Computed values

* ordered W0.5Mo0.5Se2 (space group Pmma), 2D sheet, layer count 1: PBE+D3(BJ) (remark: doubtful) electron band mass 0.68 m₀
* SnGe2O6 (space group C2): vdW-DF electron band mass 0.42 m₀
* clinopyroxene MgGeO3 (space group C2/c): DFT (PBE) electron band mass 0.35 m₀
* calcium zirconate (space group Imma): DFT (PBE) electron band mass 0.70 m₀